loss of one Cl atom from adsorbed MoOCl$_4$ to the Mo(110) surface, leaving MoOCl$_3$* and Cl*, at a chlorine precoverage of 8.0 atoms per nm², 1.12 nm² surface supercell
functional: r²SCAN+rVV10//rev-vdW-DF2
remark: the same calculation in rev-vdW-DF2 missed its lab check on clean surfaces' barriers; the layer rearranges into a higher form than its reference, and a lower one may exist; only an estimate, as no saddle converged; it binds differently on the clean surface; the clean surface's value is doubtful
coverage-induced shift of the transition-state energy from its clean-surface value, both relative to the gas phase: 5.36 eV

reaction N2H4* → 2 NH2* on Ru(0001) precovered with 1.3 PhEt per nm², 1.59 nm² cell, PhEt: ethylbenzene
functional: r²SCAN+rVV10//rev-vdW-DF2
remark: the same calculation in rev-vdW-DF2 missed its lab check on clean surfaces' barriers; the clean surface's cell may differ in width
coverage-induced shift of the transition-state energy from its clean-surface value, both relative to the gas phase: 0.42 eV